We ran PBEsol on the (10-10) facet of Ca3AgGa3Sn2 (P-62m, No. 189) (6.3 Å thick film) (remark: doubtful) and found that its average DOS within approximately ±0.2 eV of the Fermi level is 0.762 states/eV per atom.
When SrMg2SnSi (I4mm) is calculated with r2SCAN+D3(BJ)-ATM+SOC, the average DOS within approximately ±0.2 eV of the Fermi level is 0.278 states/eV per atom.
We ran HISS on FrAgF5 (C2/m, No. 12) and found that its average DOS within approximately ±0.2 eV of the Fermi level is 0.059 states/eV per atom.
We ran PBEsol on the (100) facet of ZrTa2C (Cmmm, No. 65) (9.6 Å thick film) and found that its average DOS within approximately ±0.2 eV of the Fermi level is 0.732 states/eV per atom.
When a (110) thin film of Fe4IrAl5 (~8 Å thick) is calculated with PBEsol, the average DOS within approximately ±0.2 eV of the Fermi level is 0.840 states/eV per atom, the spin polarization near the Fermi level is -53.56 % and the largest on-site spin moment is 1.998 μ_B.
We ran HSE06 on the (110) facet of Cr2Rh3Zn (P4/mmm, No. 123) (6.3 Å thick film) and found that its average DOS within approximately ±0.2 eV of the Fermi level is 0.314 states/eV per atom, its spin polarization near the Fermi level is 44.35 % and its largest on-site spin moment is 3.571 μ_B.
When the (11-20) facet of VW3CN3 (P3m1, No. 156) (4.3 Å thick film) is calculated with r²SCAN, the average DOS within approximately ±0.2 eV of the Fermi level is 0.794 states/eV per atom.
When VNiGe (P21/m, No. 11) is calculated with PBEsol, the average DOS within approximately ±0.2 eV of the Fermi level is 0.594 states/eV per atom, the polycrystalline shear modulus in the Voigt-Reuss-Hill approximation is 82.36 GPa, the polycrystalline Young's modulus (Hill) is 216.2 GPa, the νH is 0.312, the aggregate compressional wave velocity VP is 6.087 km s⁻¹ and the speed of sound (shear waves, polycrystal) is 3.179 km s⁻¹.
When the (11-20) facet of BaPdAs (P-6m2, No. 187) (4.3 Å thick film) is calculated with TM (remark: doubtful), the average DOS within approximately ±0.2 eV of the Fermi level is 1.111 states/eV per atom.
We ran rev-vdW-DF2 on the (101) surface of Ca3Ag2Zn (P4/mmm) (13.8 Å film) and found that its average DOS within approximately ±0.2 eV of the Fermi level is 0.674 states/eV per atom.
When a (101) film of BaPt4Al4 (about 8 Å thick (on the ordered crystal's own axes)) is calculated with BEEF-vdW (remark: doubtful), the average DOS within approximately ±0.2 eV of the Fermi level is 0.416 states/eV per atom.
When a (110) thin film of Ti3Sn (~10 Å thick, outermost Sn replaced by Si) is calculated with LDA, the average DOS within approximately ±0.2 eV of the Fermi level is 1.311 states/eV per atom and the largest on-site spin moment is 0.000 μ_B.
When the (110) facet of CrNi5Zn4 (P4/mmm, No. 123) (5.5 Å thick film) is calculated with r²SCAN (remark: doubtful: the cells may be in different spin or electronic states, so their differences needn't come from the stated change), the average DOS within approximately ±0.2 eV of the Fermi level is 0.558 states/eV per atom.
We ran mBEEF on a (100) film of CoSn2 (about 13 Å thick) and found that its average DOS within approximately ±0.2 eV of the Fermi level is 0.615 states/eV per atom.
We ran HISS on the (010) facet of CrAu8Ag2 (P-1, No. 2) (9.8 Å thick film) (remark: not the ground state; doubtful) and found that its average DOS within approximately ±0.2 eV of the Fermi level is 0.193 states/eV per atom.
We ran PBEsol on the (101) facet of Pd4Ni (I4/mmm, No. 139) (8.1 Å thick film) (remark: doubtful: two programs disagree under PBEsol) and found that its average DOS within approximately ±0.2 eV of the Fermi level is 1.845 states/eV per atom and its largest on-site spin moment is 0.947 μ_B.
We ran BEEF-vdW on a (110) film of MgPdAuZn (about 13 Å thick, with Pt for the outermost Au) and found that its average DOS within approximately ±0.2 eV of the Fermi level is 0.364 states/eV per atom.
We ran r2SCAN+rVV10 on CrRh3 (P-6m2) and found that its average DOS within approximately ±0.2 eV of the Fermi level is 1.086 states/eV per atom and its mean Fermi speed is 3.629 10⁵ m/s.
We ran r²SCAN on the (110) facet of W3GeSi5 (I4mm, No. 107) (9.1 Å thick film) and found that its average DOS within approximately ±0.2 eV of the Fermi level is 0.437 states/eV per atom.
When the (110) surface of Mg3ZnAl (C2/m) (16.7 Å film) is calculated with r²SCAN, the average DOS within approximately ±0.2 eV of the Fermi level is 0.392 states/eV per atom.
When the (0001) facet of Sc4Co2Au (R-3m, No. 166) (14.2 Å thick film) is calculated with PBEsol, the average DOS within approximately ±0.2 eV of the Fermi level is 0.665 states/eV per atom.
We ran r2SCAN+SOC on the (110) facet of Au6Ag2Ge (Cmmm, No. 65) (13.8 Å thick film) and found that its average DOS within approximately ±0.2 eV of the Fermi level is 0.355 states/eV per atom.
We ran HSE06 on the (100) surface of Ti2Se (C2/m) (6.9 Å film) and found that its average DOS within approximately ±0.2 eV of the Fermi level is 0.515 states/eV per atom.
We ran SOGGA on the (100) facet of Sc5SnTe5 (C2/m, No. 12) (6.1 Å thick film) and found that its average DOS within approximately ±0.2 eV of the Fermi level is 0.628 states/eV per atom.